| Crystal | Symmetry | System | Theory | Nearest-neighbour distance d_NN of Cl (neighbour: P), charge +1 [Å] | Nearest-neighbour distance d_NN of Cl (neighbour: Al), charge 0 [Å] | Nearest-neighbour distance d_NN of Cl (neighbour: Al), charge -1 [Å] |
|---|---|---|---|---|---|---|
| InAlP2 | P-4m2 | interstitial Cl | HSE06 | 2.17 | 2.14 | 2.33 |